DFT results

Formula; System; Method; Remark; Result
low quartz (silica); nearest-neighbor B_Si–C_O pair, charge 0, C1 symmetry, local vibrational mode: the highest of 3, mainly a stretch of O-B; HSE06 at r2SCAN's lattice; its lab check passed, but had no case like this; harm. freq. 1403 cm⁻¹
otherwise H-covered Si(001)-2×1; band of the antisymmetric Si-H stretch of SiH3 bonded to Si (one mode per cell) at the reacting site after the step Si2H6(g) → SiH3* + SiH3* (at neighbouring atoms of two dimers in one row (bare Si and bare Ge)), 2.4 nm² cell; r2SCAN+rVV10; the product may have lower forms; "harm. freq. 2210 cm⁻¹; anharmonic vibrational frequency in the Morse approximation 2133 cm⁻¹; harmonic wavenumber ν̃ of the deuterated analogue (D instead of H) 1597 cm⁻¹"